## BSeF [R3m]
r²SCAN+rVV10 shifted to the HSE06 gap results
refractive index at long wavelengths: 2.12
electronic permittivity: 4.48
refractive index at 589 nm: 2.18
birefringence at long wavelengths: 0.486
birefringence at 589 nm: 0.551
Abbe number: 23